{"formula": "4H-carborundum", "sg": "P6_3mc, no. 186", "case": "fluorine–silicon complex (F_C–Si_C), 4H polytype, charge 0, spin 1/2, on the quasi-cubic site of C and the quasi-cubic site of C, about C1 symmetry, nucleus: C with 4 Si at 1.86 to 1.91 Å, 1.86 Å from the atom with the most spin", "xc": "DFT-HSE06", "carbon-13 contact hyperfine coupling [MHz]": 42.2, "axial component b of the carbon-13 hyperfine tensor (A∥ = a + 2b) [MHz]": 4.42, "N↑ − N↓ in the atom's Voronoi cell [electrons]": 0.064, "l = 0 projected spin population in the atom's PAW sphere [electrons]": 0.006, "spin-up minus spin-down p occupation in the atom's PAW sphere [electrons]": 0.018}
{"formula": "cubic diamond (carbon)", "case": "tin-vacancy complex (Sn_C–Vac_C), charge -1, spin 1/2, about C2h symmetry, nucleus: C with 4 C at 1.52 to 1.55 Å, 2.4 Å from the atom with the most spin, mean of 4 alike", "xc": "r2SCAN on HSE06 geometries", "remark": "in a test radical the isotropic part was over 25% off the all-electron value", "carbon-13 contact hyperfine coupling [MHz]": 9.96, "axial component b of the carbon-13 hyperfine tensor (A∥ = a + 2b) [MHz]": 1.90}
{"formula": "alpha-aluminium oxide", "sg": "R-3c, no. 167", "case": "carbon–fluorine complex (C_O–F_O), charge 0, spin 1/2, about C1 symmetry, nucleus: C with 4 Al at 1.90 to 1.97 Å, part of the defect and with the most spin", "xc": "r2SCAN on HSE06 geometries", "remark": "in a test radical the isotropic part was over 25% off the all-electron value", "carbon-13 contact hyperfine coupling [MHz]": 84.4, "axial component b of the carbon-13 hyperfine tensor (A∥ = a + 2b) [MHz]": 66.3}
{"formula": "alpha-quartz silicon dioxide", "case": "carbon–zirconium complex (C_Si–Zr_Si), charge -1, spin 1/2, about C1 symmetry, nucleus: C with 3 O at 1.31 to 1.38 Å, part of the defect and with the most spin", "xc": "r2SCAN on HSE06 geometries", "remark": "a lower, rearranged state exists; in a test radical the isotropic part was over 25% off the all-electron value", "carbon-13 contact hyperfine coupling [MHz]": 476, "axial component b of the carbon-13 hyperfine tensor (A∥ = a + 2b) [MHz]": 71.5}
{"formula": "sinoite (disilicon dinitride oxide)", "case": "carbon–nitrogen complex (C_N–N_O), charge -1, spin 1/2, about C1 symmetry, nucleus: C with 3 Si at 1.79 to 1.82 Å, part of the defect and with the most spin", "xc": "PBEsol on HSE06 geometries", "carbon-13 contact hyperfine coupling [MHz]": 41.2, "axial component b of the carbon-13 hyperfine tensor (A∥ = a + 2b) [MHz]": 55.5, "N↑ − N↓ in the atom's Voronoi cell [electrons]": 0.649}
{"formula": "polar orthorhombic hafnium dioxide", "sg": "Pca2_1, no. 29", "case": "carbon–nitrogen complex (C_O–N_O), charge 0, spin 1/2, on the O site with 4 Hf at a mean 2.18 Å and the O site with 4 Hf at a mean 2.18 Å, about C1 symmetry, nucleus: C with 1 N at 1.45 Å and 4 Hf at 2.18 to 2.57 Å, part of the defect and with the most spin", "xc": "PBEsol on HSE06 geometries", "remark": "the electron may be partly the host's own", "carbon-13 contact hyperfine coupling [MHz]": 34.1, "axial component b of the carbon-13 hyperfine tensor (A∥ = a + 2b) [MHz]": 45.4, "N↑ − N↓ in the atom's Voronoi cell [electrons]": 0.490}
{"formula": "ordered Hf0.5Zr0.5O2", "sg": "Pc, no. 7", "case": "carbon–carbon complex (C_O–C_O), polar orthorhombic phase, Hf and Zr in alternate (001) planes, charge +1, spin 1/2, on the O site with 2 Hf and 2 Zr at a mean 2.19 Å and the O site with 2 Hf and 2 Zr at a mean 2.19 Å, about C1 symmetry, nucleus: C with 1 C at 1.30 Å, 2 Zr at 2.27 to 2.32 Å and 2 Hf at 2.52 to 2.89 Å, part of the defect, 1.3 Å from the atom with the most spin", "xc": "DFT-HSE06", "remark": "this charge is never the stable one", "carbon-13 contact hyperfine coupling [MHz]": -10.1, "axial component b of the carbon-13 hyperfine tensor (A∥ = a + 2b) [MHz]": 21.2, "N↑ − N↓ in the atom's Voronoi cell [electrons]": 0.233, "l = 0 projected spin population in the atom's PAW sphere [electrons]": 0.002, "spin-up minus spin-down p occupation in the atom's PAW sphere [electrons]": 0.096}